Ru(EtCp)2 adsorbed on bare GaAs(110), coverage 0.74 per nm², intact by HSE06-D3//r2SCAN+rVV10 (remark: the same calculation in r2SCAN+rVV10 missed its lab check) => adsorption energy (negative if bound) -1.08 eV
CH$_3$CH$_2$I adsorbed on C$_2$H$_5$-precovered Ru(0001) with 4.9 C$_2$H$_5$ per nm², 1.02 nm² cell by rev-vdW-DF2 (remark: this method missed its lab check on clean surfaces; the layer has a lower arrangement that the search missed; the search may have missed a lower arrangement of the layer) => adsorption energy E$_{ads}$ (negative = bound) -0.84 eV, shift in adsorption energy vs. the clean surface (positive if weaker) 0.59 eV
Si2Cl6 adsorbed on Si-terminated PtSi(011) (axes b < a < c) precovered with 3.8 CH3 per nm², 1.58 nm² cell by rev-vdW-DF2 (remark: this method missed its lab check on clean surfaces) => adsorption energy E$_{ads}$ (negative = bound) -0.58 eV, shift in adsorption energy vs. the clean surface (positive if weaker) -0.08 eV
W(NtBu)2(NMe2)2 adsorbed on bare GaN(10-10), coverage 0.55 per nm², intact by r2SCAN+rVV10 (remark: not checked against measurements) => adsorption energy (negative if bound) -4.15 eV